DFT results

[DFT-PBEsol] MoPt₂Cu (space group P4/mmm): C13 = 199.2 GPa, C33 = 336.7 GPa, C44 = 144.2 GPa, VRH Poisson's ratio = 0.294, longitudinal acoustic velocity (polycrystalline average) = 5.062 km/s, transverse acoustic velocity vT in polycrystalline form = 2.733 km/s
[DFT-r2SCAN] CuAlSeTe (space group Cc): enthalpy of formation = -0.58 eV/atom
[DFT-HSE06] Rb₂Hg₄ScAlTe₈ (space group P222): average bond length from Al to its 4 closest atoms = 2.642 Å
[r2SCAN+rVV10] Cs₂RbMnO₄ (space group Imm2) (remark: doubtful): hole effective mass (harmonic mean over directions) = 5.307 m₀